Y2Nb2C3 (space group #2), Y(Nb)^{0}, 35-atom cell / GGA-PBEsol / near-Fermi-level density of states (DOS, window half-width ≈ 0.4 eV) 0.474 states/eV per atom
(100)-oriented Fe6Ga2Al surface (space group #12), 7.9 Å film / r²SCAN+rVV10 (remark: doubtful: the cells may differ in a second way, such as a distortion that only some of them made, so their differences needn't come from the stated change) / magnetic moment 1.73 μB per atom